Calculated properties

rhombohedral Sc6MoO12 (space group R-3, rhombohedral) | G0W0 from r²SCAN (with r²SCAN's spin-orbit coupling added) | theoretical direct bandgap E_g,dir (G0W0 with SOC): 4.13 eV | smallest vertical gap minus band gap by single-shot GW including spin-orbit effects: 0.05 eV
orthorhombic BaCaZr2O6 (space group Imm2, orthorhombic) | r²SCAN, of the electrons alone, at long wavelengths | RI: 2.095 | birefringence: 0.002